| crystal | space group | theory | result |
|---|---|---|---|
| RbNdTa2O7 | P4/mmm | r2SCAN shifted to the HSE06 gap | ordinary refractive index at 589 nm 1.96; refractive index n in the crystallographic c direction at λ = 589 nm 2.00 |
| Tl₂ZrSeS₂ | P2₁/m | r2SCAN+rVV10 shifted to the HSE06 gap | index of refraction at 589 nm for light polarized 17° from the c-axis 3.32; principal refractive index at 589 nm (24° from a) 3.58; refractive index along the b axis at 589 nm 3.61 |
| Ba₂MnZrSe₅ | Cmc2₁ | r2SCAN+rVV10 shifted to the HSE06 gap | RI at 589 nm (along a) 3.16; refractive index along the b axis at 589 nm 3.19; refractive index n in the crystallographic c direction at λ = 589 nm 2.84 |
| RbCaCl₃ (rubidium calcium chloride) | I4/mcm | r2SCAN+rVV10 shifted to the HSE06 gap | ordinary refractive index at 589 nm 1.65; refractive index n in the crystallographic c direction at λ = 589 nm 1.66 |
| BaAg₂MnV₂O₈ | P3̄ | r2SCAN+U shifted to the HSE06 gap | ordinary refractive index at 589 nm 2.23; refractive index n in the crystallographic c direction at λ = 589 nm 2.24 |
| Na₂PbCeSe₄ | P2/m | r2SCAN+rVV10 shifted to the HSE06 gap | principal refractive index at 589 nm (31° from a) 2.82; index of refraction at 589 nm for light polarized 12° from the c-axis 3.07; refractive index along the b axis at 589 nm 3.26 |
| FePCl₈ | Pbcm | r2SCAN+U+rVV10 shifted to the HSE06 gap | RI at 589 nm (along a) 1.86; refractive index along the b axis at 589 nm 1.80; refractive index n in the crystallographic c direction at λ = 589 nm 1.83 |
| C₁₅H₁₀Cl₃NO₂ | P1̄ | r2SCAN+rVV10 shifted to the HSE06 gap | principal refractive index at 589 nm (42° from a) 1.69; principal refractive index at 589 nm (49° from a) 1.95; index of refraction at 589 nm for light polarized 35° from the c-axis 2.06 |
| LiCrO₃F | C2/m | r2SCAN shifted to the HSE06 gap | refractive index approximately perpendicular to (001) at a wavelength of 589 nm 1.70; principal refractive index at 589 nm (3° from a) 2.02; refractive index along the b axis at 589 nm 2.04 |
| ThZrN₂Te | P2₁/m | r2SCAN shifted to the HSE06 gap | n (λ = 589 nm, E nearly ⊥ bc) 2.95; refractive index along the b axis at 589 nm 3.10; index of refraction at 589 nm for light polarized 4° from the c-axis 3.30 |
| ScSb₃Te₆ | R3̄m | r2SCAN+rVV10 shifted to the HSE06 gap | ordinary refractive index at 589 nm 5.61; refractive index n in the crystallographic c direction at λ = 589 nm 5.71 |
| MnP4O11 | P21/c | r2SCAN+U shifted to the HSE06 gap | refractive index along the b axis at 589 nm 1.55; index of refraction at 589 nm for light polarized 8° from the c-axis 1.57; n (λ = 589 nm, E nearly ⊥ bc) 1.59 |
| PbLuF₅ | C2/c | r2SCAN shifted to the HSE06 gap | principal refractive index at 589 nm (39° from a) 1.73; refractive index along the b axis at 589 nm 1.74; index of refraction at 589 nm for light polarized 42° from the c-axis 1.75 |
| SrSnGe₂S₆ | C2/c | r2SCAN+rVV10 shifted to the HSE06 gap | principal refractive index at 589 nm (31° from a) 2.71; refractive index along the b axis at 589 nm 2.76; index of refraction at 589 nm for light polarized 14° from the c-axis 3.09 |
| TlMnScF₆ | P312 | r2SCAN+U shifted to the HSE06 gap | ordinary refractive index at 589 nm 1.56; refractive index n in the crystallographic c direction at λ = 589 nm 1.55 |
| BaCdCl₄ | P4/nbm | r2SCAN+rVV10 shifted to the HSE06 gap | ordinary refractive index at 589 nm 1.77; refractive index n in the crystallographic c direction at λ = 589 nm 1.79 |